DFT results

Formula  Case  Theory  Remark  E_vac − E_CBM [eV]
MoSSe  two-dimensional crystal, +1.6% uniaxial strain in its plane, at right angles to a shortest lattice vector  PBE  doubtful  4.6
GaS  two-dimensional crystal  PBEsol  -  3.8